Computed values

Formula; Space group; Functional; Ti 3d contribution to N(EF) in states per eV per Ti atom; Rh 4d contribution to N(EF) in states per eV per Rh atom; Zn 3d contribution to N(EF) in states per eV per Zn atom
Ti4Rh5Zn; No. 123; DFT-r2SCAN; 1.08; 0.60; 0.005